Simulation summary

We ran r2SCAN meta-GGA on Ba3FeO4 in P63/m and found that its anisotropy field μ0H_a (r2SCAN) is -6.3 T, its magnetic hardness parameter κ (r2SCAN) is 0.00, its theoretical maximum energy product (r2SCAN) is 0 kJ/m³ and its magnetization μ_0M (r2SCAN) is 0.30 T.
We ran r2SCAN meta-GGA on intermetallic BaPt3CuAu in P-6m2 and found that its total magnetic moment per atom is 0.0 μB/atom.